{"compound": "Pb₂ZrNbO₆", "space_group": "P4/mmm", "system": "+2.4% shear strain between [110] and [001]", "method": "PET-OMat-S (machine-learned potential)", "remark": "doubtful: the cells may differ in a second way, such as a distortion that only some of them made, so their differences needn't come from the stated change", "elastic strain energy [meV per atom]": 0.840, "shear stress σ_s [GPa]": 1.411}
{"compound": "K₂CaC₂O₆", "space_group": "R3̄m", "system": "-1% biaxial strain in the (10-10) plane", "method": "DFT-PBEsol", "elastic strain energy [meV per atom]": 1.066, "avg. in-plane stress (+ = tension) [GPa]": -0.988}
{"compound": "kesterite-type Cu₂ZnSnS₄", "system": "+1.6% biaxial strain in the (001) plane", "method": "DFT-PBEsol", "elastic strain energy [meV per atom]": 2.408, "avg. in-plane stress (+ = tension) [GPa]": 1.303}
{"compound": "InGaPAs", "space_group": "P3m1", "system": "-0.8% biaxial strain in the (0001) plane", "method": "MACE-MPA-0 (machine-learned potential)", "elastic strain energy [meV per atom]": 1.262, "avg. in-plane stress (+ = tension) [GPa]": -1.006}
{"compound": "Si2N2O", "space_group": "Cmc21", "system": "-3% biaxial strain in the (010) plane", "method": "DFT-PBEsol", "elastic strain energy [meV per atom]": 21.03, "avg. in-plane stress (+ = tension) [GPa]": -9.380}
{"compound": "SrPbTi₂O₆", "space_group": "I4mm", "system": "-2.25% uniaxial strain along [001]", "method": "DFT-PBEsol", "elastic strain energy [meV per atom]": 2.153, "applied uniaxial stress (σ > 0 for tension) [GPa]": -2.692}
{"compound": "CaH₄ZnO₄", "system": "two-dimensional (2D) nanosheet, +1% biaxial strain in its plane", "method": "rev-vdW-DF2", "elastic strain energy [meV per atom]": 0.812, "average in-plane stress σ_2D (+ tensile, − compressive) [N/m]": 0.684}
{"compound": "SnSi5", "space_group": "P21/m", "system": "+2% biaxial strain in the (001) plane, other dimensions held", "method": "DFT-PBEsol", "elastic strain energy [meV per atom]": 10.53, "avg. in-plane stress (+ = tension) [GPa]": 3.698}
{"compound": "ordered In₀.₇₅Ga₀.₂₅Se", "space_group": "P3m1", "system": "+1% biaxial strain in the (10-10) plane", "method": "MACE-MPA-0+D3(BJ) (machine-learned potential)", "elastic strain energy [meV per atom]": 0.956, "avg. in-plane stress (+ = tension) [GPa]": 0.518}
{"compound": "ordered MgS₀.₅Se₀.₅", "space_group": "P4̄m2", "system": "+0.8% uniaxial strain along [001]", "method": "SevenNet-l3i5 (machine-learned potential)", "elastic strain energy [meV per atom]": 0.144, "applied uniaxial stress (σ > 0 for tension) [GPa]": 0.234}
{"compound": "Na₂TaNbO₆", "space_group": "R3", "system": "-0.75% uniaxial strain along [0001]", "method": "DFT-PBE", "elastic strain energy [meV per atom]": 0.367, "applied uniaxial stress (σ > 0 for tension) [GPa]": -1.291}
{"compound": "BaW6O18", "space_group": "P6mm", "system": "+1.5% biaxial strain in the (0001) plane", "method": "DFT-PBEsol", "remark": "doubtful", "elastic strain energy [meV per atom]": 8.339}
{"compound": "Ru₃Ir", "space_group": "Pmm2", "system": "+3% biaxial strain in the (001) plane", "method": "PET-OMat-S (machine-learned potential)", "elastic strain energy [meV per atom]": 46.59, "avg. in-plane stress (+ = tension) [GPa]": 16.86}
{"compound": "WNb₆", "space_group": "Fmmm", "system": "+2.4% uniaxial strain along [100], other dimensions held", "method": "GFN1-xTB (tight binding)", "elastic strain energy [meV per atom]": 6.038, "applied uniaxial stress (σ > 0 for tension) [GPa]": 3.572}
{"compound": "hcp Li", "space_group": "P6₃/mmc", "system": "+1% uniaxial strain along [11-20]", "method": "MEAM (force field)", "elastic strain energy [meV per atom]": 0.084, "applied uniaxial stress (σ > 0 for tension) [GPa]": 0.123}
{"compound": "YSc₂InN₄", "space_group": "P2/m", "system": "+4.5% shear strain between [100] and [010]", "method": "PET-OMat-S (machine-learned potential)", "elastic strain energy [meV per atom]": 9.425, "shear stress σ_s [GPa]": 5.299}
{"compound": "HfTiVN₃", "space_group": "P3m1", "system": "-1.6% biaxial strain in the (10-10) plane", "method": "PET-OMat-S (machine-learned potential)", "elastic strain energy [meV per atom]": 7.437, "avg. in-plane stress (+ = tension) [GPa]": -7.545}
{"compound": "CuPt-ordered InP₀.₅As₀.₅", "system": "+3% biaxial strain in the (0001) plane", "method": "PW91", "elastic strain energy [meV per atom]": 17.05, "avg. in-plane stress (+ = tension) [GPa]": 3.057}
{"compound": "ZrO₂", "space_group": "P4₂/nmc", "system": "+1.5% uniaxial strain along [001]", "method": "PET-OMat-S (machine-learned potential)", "elastic strain energy [meV per atom]": 1.897, "applied uniaxial stress (σ > 0 for tension) [GPa]": 3.397}
{"compound": "InGaN2", "space_group": "P3m1", "system": "-1.2% biaxial strain in the (0001) plane", "method": "DFT-PBEsol", "elastic strain energy [meV per atom]": 3.763, "avg. in-plane stress (+ = tension) [GPa]": -3.756}
{"compound": "Sb8Se6Te5S", "system": "sheet, +1% biaxial strain in its plane", "method": "PET-MAD-S 1.6 (machine-learned potential)", "elastic strain energy [meV per atom]": 0.685, "average in-plane stress σ_2D (+ tensile, − compressive) [N/m]": 0.462}
{"compound": "ordered Zr₀.₅Ti₀.₅O₂", "space_group": "I4̄m2", "system": "+1% biaxial strain in the (001) plane", "method": "rigid-ion Morse (force field)", "elastic strain energy [meV per atom]": 3.205, "avg. in-plane stress (+ = tension) [GPa]": 3.941}
{"compound": "SrSnO₃", "space_group": "Imma", "system": "+0.8% uniaxial strain along [100]", "method": "PET-OMat-S (machine-learned potential)", "elastic strain energy [meV per atom]": 0.563, "applied uniaxial stress (σ > 0 for tension) [GPa]": 1.633}
{"compound": "Pb₂ZrTiO₆", "space_group": "Amm2", "system": "+3% biaxial strain in the (001) plane", "method": "DFT-PBEsol", "elastic strain energy [meV per atom]": 19.63, "avg. in-plane stress (+ = tension) [GPa]": 7.697}